DFT results

r2SCAN+rVV10 run on (101)-oriented alpha-cristobalite SiO2 with 4.9 Q3 Si-OH surface sites per nm², band of the torsion of OH bonded to Si (mixed with the rock of CH3 bonded to C; the higher in wavenumber of 2 such; one mode per cell) at the reacting site after the step O-H* + SiMe3(NEt2) → O-SiMe2(NEt2)* + CH4, slab model with a cell area of 1.6 nm² (remark: not checked against measurements; the product may have lower forms) finished: absolute IR intensity A per cell (E-field perpendicular to the surface) = 10 km/mol